Simulation summary

Calculations on Ca4 In1 Pd1(001) (space group C2/c) (5.6 Å thick film) with HSE06 yield a computed bandgap energy of 0.00 eV.
Calculations on Al2 Co3 Mo1(110) (space group P4/mmm) (9.7 Å thick film) with HSE06 yield a computed bandgap energy of 0.00 eV.
With r2SCAN, we obtain for the (11-20) surface of NiTe (space group R3m) (10.3 Å film) a computed bandgap energy of 0.00 eV.
With r2SCAN, we obtain for Cd3 Pb2 S8 Sn3 (space group Pmm2) a computed bandgap energy of 0.00 eV.
With LDA, we obtain for Ba4MnCuSi6 (space group Fmm2) (remark: not the ground state) a computed bandgap energy of 0.00 eV.
With r2SCAN, we obtain for Ge2 La1 Pt1(001) (space group Cmcm) (8.8 Å thick film) a computed bandgap energy of 0.00 eV.
With LAK, we obtain for Bi1 La1 O2 Se1(110) (space group P2$_{1}$/m) (10.3 Å thick film) a computed bandgap energy of 2.48 eV.
With HSE06, we obtain for In6 Ti5(001) (space group Immm) (19.8 Å thick film) a computed bandgap energy of 0.00 eV.
Calculations on Ni3 Pd1(11-20) (space group R-3m) (6.4 Å thick film) with HSE06 yield a computed bandgap energy of 0.00 eV.
With r2SCAN, we obtain for Y5AgSe3S (space group Cm) a computed bandgap energy of 0.00 eV.
With r2SCAN, we obtain for Sc4NiPt3Pd4Zn2Cd2 (space group Fmm2) a computed bandgap energy of 0.00 eV.
Calculations on F2 Fe2 O1 Se2 Sr2(100) (space group I4/mmm) (6.0 Å thick film) with HSEsol (remark: doubtful: the result may owe much to the strain of another method's geometry) yield a computed bandgap energy of 0.00 eV.
Calculations on Ru1 Se1 Te1(010) (space group P2$_{1}$/c) (12.3 Å thick film) with HSE06 yield a computed bandgap energy of 0.82 eV.
With HSE06, we obtain for the (100) surface of Co3Ga2Ge2 (space group Immm) (7.8 Å film) a computed bandgap energy of 0.00 eV.
Calculations on Al2 Co2 Ni2 Ta1 Ti1 (space group Cm) with r2SCAN yield a computed bandgap energy of 0.00 eV.
Calculations on Al1 Cr1 Hf1 Ru1 (space group F-43m) with HSE06 yield a computed bandgap energy of 0.64 eV.